DFT results

4H-SiC [P63mc], Cl on C's site next to interstitial F, 4H polytype, charge +1, spin 1/2, on the hexagonal site of C, about C1 symmetry, nucleus: C with 4 Si at 1.84 to 1.91 Å, 1.84 Å from the atom with the most spin by r2SCAN on HSE06 geometries (remark: in a test radical the isotropic part was over 25% off the all-electron value) → ¹³C Fermi contact term a 28.4 MHz, b(¹³C) (where A∥ = a + 2b) 1.24 MHz